Computed values

crystal  space group  system  method  remark  increase in inverse thermal conductivity at room temperature [m K/kW]
beta-Si3N4  P63/m  interstitial P, charge +2, 1 unpaired electron, no free-carrier scattering, 1e20 defects/cm³, averaged over directions  HSE06 (partly with r²SCAN force constants) + T-matrix and Boltzmann transport  the same calculation in r2SCAN missed its lab check on dopants that give free carriers; the defect's scattering is probably a little low; leaves out scattering by the defect's spin or reorientation; this method makes the pure crystal's conductivity far too high  4.9